First-principles data

Crystal  Symmetry  System  Method  Remark  Result
InAl3AsBi3(010)  Cm  film 11.1 angstroms in thickness  PBEsol  -  calculated E_gap 0.3 eV
ordered MoSe0.5Te1.5  Pm  -  PBE+D3(BJ)  -  cell length a 6.245 Å; b-axis lattice constant 3.412 Å; c 13.09 Å; D_calc 7.803 g cm⁻³; average nearest-neighbor distance 2.655 Å; β (conventional cell) 93.70 degrees
Si5GeN8  Pm  neutral N vacancy (site 8 of 8), 28-atom cell, from the pure elements  r²SCAN  doubtful: it includes the strain energy of another functional's geometry  ΔEf 6.2 eV
TiGe2O6  C222  -  rSCAN  doubtful: it includes the strain energy of another functional's geometry  E_mix (ref. TiO2 and GeO2, both P6222) -17.16 meV/atom
beta-HgS  F-43m  (110) surface, 8.4 Å film  Stillinger-Weber (force field)  -  surface energy σ 0.7 J m⁻²
WSiGe  Pmmn  Zr atom occupying a W lattice site (next to 4 Ge and 6 Si), 12.5% Zr substitution  r²SCAN  -  density of electronic states g(E) within roughly 0.4 eV on either side of the Fermi level 0.221 states/eV per atom
zinc-blende gallium nitride  -  Sn atom occupying a N lattice site, substituted fraction x = 1/27  PBE  -  cell length a 4.617 Å; average distance from the impurity site to the 4 nearest atoms 2.374 Å; change in cell volume per atom 4.511 %
nickel disilicide  Fm-3m  Au atom occupying a Ni lattice site, substituted fraction x = 1/8  SCAN  doubtful: it includes the strain energy of another functional's geometry  substitution energy 2.1 eV
ordered Ta0.5Nb0.5C  P-6m2  Hf atom occupying a Nb lattice site, substituted fraction x = 1/8  PBEsol  doubtful  substitution energy -0.5 eV
CaMgSi  F-43m  -  PBE  -  shear modulus (VRH average) 29.60 GPa; VRH-averaged elastic modulus E 72.46 GPa; E_mix (ref. Mg2Si and Ca2Si, both Fm-3m) -48.16 meV/atom; νH 0.224; speed of sound (longitudinal, polycrystalline) 6.448 km/s; transverse wave speed cT in a polycrystalline solid 3.845 km/s
C11b Cr2Al  I4/mmm  (110) surface, 6.2 Å film  LDA  doubtful  workfunction 5.1 eV
MoSeTe  P-3m1  two-dimensional crystal, layer count 2  LDA  -  electron effective mass 0.60 m_e